First-principles data

Compound & Symmetry & Case & Theory & Upper cut-off frequency enclosing 50% of the integrated spectral thermal conductivity κ(ω) for 100 nm grains [cm-1] & Upper cut-off frequency enclosing 90% of the integrated spectral thermal conductivity κ(ω) for 100 nm grains [cm-1] \\
\hline
SiC & P63mc & at 600 K & r²SCAN & 291 & 468 \\
MnAlIrO6 & P-31c & at 300 K & r2SCAN+U & 105 & 304 \\
AgCu2MnS4 & I-42m, no. 121 & at 300 K & r²SCAN & 37 & 122 \\
Nd4Si3S12 & R3c, no. 161 & at 300 K & r²SCAN & 42 & 141 \\